First-principles data

monoclinic HfO$_{2}$ (space group P2$_{1}$/c, #14), F atom occupying an O lattice site paired with a Sr atom occupying a Hf lattice site, charge 0, spin 1/2, on the O site with 3 Hf at a mean 2.08 Å, about C1 symmetry, nucleus: Hf with 7 O at 2.04 to 2.23 Å, 3.08 Å from the atom with the most spin by PBEsol on HSE06 geometries (remark: this charge is never the stable one; the isotropic part lacks core polarization) => isotropic ¹⁷⁷Hf hyperfine coupling a -6.79 MHz, axial ¹⁷⁷Hf hyperfine coupling b (A∥ = a + 2b) -0.26 MHz
HfZrO4 (space group Pc), F on O's site next to Sc on Hf's site, polar orthorhombic phase, Hf and Zr in alternate (001) planes, charge -1, spin 1/2, on the O site with 2 Hf and 1 Zr at a mean 2.11 Å, about C1 symmetry, nucleus: Hf with 7 O at 2.06 to 2.32 Å, 3.26 Å from the atom with the most spin by HSE06 (remark: hardly checked against measurements for such a metal; the isotropic part lacks core polarization) => isotropic ¹⁷⁷Hf hyperfine coupling a -11.8 MHz, axial ¹⁷⁷Hf hyperfine coupling b (A∥ = a + 2b) 2.19 MHz
HfSiO4 (space group I41/amd), Cu on Hf's site, charge -1, spin 1, about C2v symmetry, nucleus: Hf with 8 O at 2.12 to 2.29 Å, 3.45 Å from the atom with the most spin, mean of 2 alike by HSE06 (remark: hardly checked against measurements for such a metal; the isotropic part lacks core polarization) => isotropic ¹⁷⁷Hf hyperfine coupling a -3.64 MHz, axial ¹⁷⁷Hf hyperfine coupling b (A∥ = a + 2b) 0.18 MHz